Calculated properties

| crystal | system | functional | remark | ⁶⁷Zn quadrupole coupling C_Q (eQV_zz/h) [MHz] |
|---|---|---|---|---|
| low-density a-InGaZnO4 (ρ = 5.53 g/cm³) | Zn atom (bonded to 4 O at 1.89 to 2.01 Å), quenched structure 4, no defects | r²SCAN with semicore states | such values missed their lab check; a learned potential made the glass | -18.8 |